DFT results

ordered Cd₀.₂₅Zn₀.₇₅Te [P1], Ga incorporated on the Cd sublattice (Ga(Cd)), 1/4 substitution
functional: HSE06
remark: doubtful: it includes the strain energy of another functional's geometry
substitution energy E_sub: 1.42 eV

RuIr6Ga [P4/mmm], Zn substituting for Ga, 1 in 4
functional: r²SCAN
substitution energy E_sub: 0.42 eV

Ag₂HgGeS₃Te [Cm], Bi incorporated on the Te sublattice (Bi(Te)), 1/4 substitution
functional: PBEsol
remark: doubtful: it includes the strain energy of another functional's geometry
substitution energy E_sub: 0.79 eV

InSbSe₃, Ti incorporated on the In sublattice (Ti(In)) in a sheet, 1/4 substitution
functional: r²SCAN
substitution energy E_sub: -1.27 eV

Cd₃Zn₃S₄Te₂ [P3m1], Sb incorporated on the Te sublattice (Sb(Te)) (site 2 of 2), 1/8 substitution
functional: HSE06
remark: doubtful: it includes the strain energy of another functional's geometry
substitution energy E_sub: 1.78 eV

LaSc₂Zn [P4/mmm], Lu incorporated on the Sc sublattice (Lu(Sc)), 1/16 substitution
functional: HSE06
substitution energy E_sub: -0.02 eV

Ta2Fe3Ga [P63/mmc], Pb substituting for Ga, 1 in 6
functional: HSE06
remark: doubtful: it includes the strain energy of another functional's geometry
substitution energy E_sub: 2.03 eV

ScTe [P6₃/mmc], Se incorporated on the Te sublattice (Se(Te)) (site 2 of 2), 1/16 substitution
functional: PBEsol+SOC
substitution energy E_sub: -0.66 eV

BiTaO₄ [P-1], Nb incorporated on the Bi sublattice (Nb(Bi)) (site 1 of 2), 1/4 substitution
functional: HSE06
substitution energy E_sub: -1.64 eV

ordered SrMg₀.₈Zn₀.₂ [P4/mmm], Al incorporated on the Zn sublattice (Al(Zn)), 1/4 substitution
functional: r2SCAN+SOC
remark: doubtful: it includes the strain energy of another functional's geometry
substitution energy E_sub: -0.01 eV

Ca₂Pd₄AlGe₃ [P-4m2], In incorporated on the Al sublattice (In(Al)), 1/4 substitution
functional: PET-OMAD-S (machine-learned potential)
substitution energy E_sub: 0.57 eV

Ca₂PdZn₄Si₃ [P-4m2], Ag incorporated on the Zn sublattice (Ag(Zn)) (site 1 of 3), 1/12 substitution
functional: SevenNet-l3i5 (machine-learned potential)
substitution energy E_sub: 0.17 eV

Nb₄W₂Mo₃ [P-3m1], Sc incorporated on the Nb sublattice (Sc(Nb)) (14-fold site), 1/16 substitution
functional: r2SCAN+D3(BJ)-ATM
substitution energy E_sub: 1.13 eV

U3Fe2Si7 [P2/m], La substituting for U (next to 2 Fe and 12 Si), 1 in 6
functional: LDA
remark: doubtful: it includes the strain energy of another functional's geometry
substitution energy E_sub: 0.42 eV

Cu2ZnSnSe4 [I-42m], Cl substituting for Se, 1 in 16
functional: WC
remark: doubtful: it includes the strain energy of another functional's geometry
substitution energy E_sub: -0.30 eV

Co5Ni3Si4 [Pm], Sb substituting for Si (site 4 of 4), 1 in 8
functional: HSE06
substitution energy E_sub: 2.01 eV